First-principles data

We ran SevenNet-0 (machine-learned potential) on a MgSc5Ni4(110) slab (P4/mmm, No. 123) (8.9 Å film) and found that its γ_surf is 1.06 J m-2.

When a (010)-oriented film of MoPt5 (about 12 Å thick, with Ni for the outermost Pt) is calculated with GGA-PBEsol, the mean NN distance is 2.570 angstrom, the geometric thickness (center to center of the outermost atoms) is 9.064 angstrom and the distance from a substituted site to the nearest host atom in the film is 2.477 angstrom.

When an As_Ta center in 2H-TaSe2 (P63/mmc, No. 194) (1 in 8) is calculated with SCAN+rVV10 (remark: doubtful: it includes the strain energy of another functional's geometry), the substitutional energy is 3.25 eV.

When a neutral Va_Sr center in a sheet of SrGe2As2 (35-atom cell, from the pure elements) is calculated with mBEEF (remark: doubtful: it includes the strain energy of another functional's geometry), the defect formation energy is 2.88 eV.

When a Pt_Ag center in Mg4PdAg2 (R-3m, No. 166) (1 in 8) is calculated with r²SCAN+SOC, the density of states N(E) averaged over approximately EF ± 0.4 eV is 0.320 states/eV per atom.

When a VMn2Ga(110) slab (Fm-3m, No. 225) (6.1 Å film) is calculated with r²SCAN (remark: doubtful), the electron work function is 4.37 eV.

When a Si5CGe4(010) slab (Cm, No. 8) (3.7 Å film) is calculated with N12-SX (remark: doubtful: this k-mesh is coarse for a metal), the E_vac − E_VBM is 5.38 eV.

When Zr5Ti3Pd2Au2 (Imm2, No. 44) is calculated with PET-OMat-S (machine-learned potential), the Hill-averaged shear modulus GH is 31.97 GPa, the VRH-averaged elastic modulus E is 87.99 GPa, the largest normal-mode wavenumber at the simulation cell's Brillouin-zone center is 237.8 1/cm, the mixing enthalpy with respect to P4/mmm Zr4PdAu and P4/mmm Ti4PdAu is 27.86 meV atom⁻¹, the Poisson's ratio (Voigt–Reuss–Hill average) is 0.376 and the polycrystalline P-wave velocity is 4.318 km s⁻¹.

We ran r²SCAN on HfZr3 (Pmm2) and found that its a is 3.232 angstrom, its unit-cell edge length b is 5.127 angstrom and its c-axis length is 5.603 angstrom.

When a neutral Cr_Mn center (site 1 of 2) in Mn2CrGeS6 (R3, No. 146) (30-atom cell, from the pure elements) is calculated with SevenNet-0 (machine-learned potential), the defect formation energy is -0.17 eV.

When a neutral Va_Al center (5-fold site) in CaAgAl6 (P4/mmm, No. 123) (32-atom cell, from the pure elements) is calculated with GGA-PBEsol, the defect formation energy is 0.87 eV.

When a MnAuAg(110) slab (I4mm, No. 107) (4.7 Å film) is calculated with DFT-LDA (remark: doubtful: it includes the strain energy of another functional's geometry), the γ_surf is 1.67 J m-2.

We ran LDA+SOC on a UWC2(001) slab (Pnma, No. 62) (16.5 Å film) (remark: doubtful: it includes the strain energy of another functional's geometry) and found that its γ_surf is 3.51 J m-2.

We ran GGA-PBEsol on a neutral Ga_Pd center (4-fold site) in Ca2PtPd3Ga4 (P-4m2, No. 115) (30-atom cell, from the pure elements) and found that its defect formation energy is 0.98 eV.

When a Nb6NiCu(100) slab (I4/mmm, No. 139) (4.6 Å film) is calculated with r²SCAN+rVV10, the γ_surf is 2.42 J m-2.

We ran PET-OMat-S (machine-learned potential) on a Sn_In center in D019 Ti3In (1 in 6) and found that its substitutional energy is -0.68 eV.